Zr$_3$Rh$_2$In$_3$ [P$\bar{6}$2m] by r²SCAN => field gradient Vzz (In) -10.2 ×10²¹ V/m², field gradient's asymmetry (In) 0.58, quadrupole coupling size (In) 191 MHz, highest NQR line (In) 31.0 MHz
CaNi$_5$ [P6/mmm] by r²SCAN => absorption of a small sphere in water (400 to 700 nm) 18 μm²/μm³, absorption of a small sphere in water (700 to 1350 nm) 4.7 μm²/μm³
La3FeBi [P63/mmc] by r2SCAN+rVV10 => formation energy -0.39 eV per atom
Y$_8$As$_3$PS$_4$ [R$\bar{3}$m] by r²SCAN => colour CIELAB (L*) 46, colour CIELAB (a*) -8, colour CIELAB (b*) -17, colour CIELAB (C*) 19
LaPd$_2$Al$_8$ [C2/m] by r²SCAN => elastic constant (C11) 164 GPa, elastic constant (C12) 60.5 GPa, elastic constant (C13) 66.5 GPa, elastic constant (C22) 201 GPa, elastic constant (C23) 50.6 GPa, elastic constant (C33) 201 GPa
NbRh4Zn3 [P4/mmm] by r²SCAN => states at the Fermi level per eV per atom of its element (Nb 4d) 0.31, states at the Fermi level per eV per atom of its element (Rh 4d) 0.30, states at the Fermi level per eV per atom of its element (Zn 3d) 0.008
CaRuF$_6$ [R$\bar{3}$] by r²SCAN => mean Bader basin volume (Ca) 12.1 Å³, mean Bader basin volume (Ru) 10.5 Å³, mean Bader basin volume (F) 16.0 Å³
trigonal NaCdGaF6 [P-31c] by r²SCAN => electrons per atom (filled shells, F 2p) 5.7, band centre from the valence band top (filled shells, F 2p) -1.38 eV
C12H26Br2CaN6O8 [P-1] by r2SCAN+rVV10 shifted to the HSE06 gap => refractive index at 589 nm (at 29° from b) 1.57, refractive index at 589 nm (at 33° from c) 1.69, refractive index at 589 nm (at 42° from a) 1.72
Sb17S27 [P1] by r2SCAN+rVV10 => net spin moment (with spin-orbit coupling) 0.95 μB per formula unit
Cu$_2$OF$_2$ [Ibam] by HSE06 => sizes of the largest moments within atomic spheres (Cu) 0.77 μB, sizes of the largest moments within atomic spheres (O) 0.34 μB
Bi$_4$O$_5$F$_2$ [P2$_1$] by r²SCAN => mean Bader charge (Bi) 1.96 e, mean Bader charge (O) -1.23 e, mean Bader charge (F) -0.83 e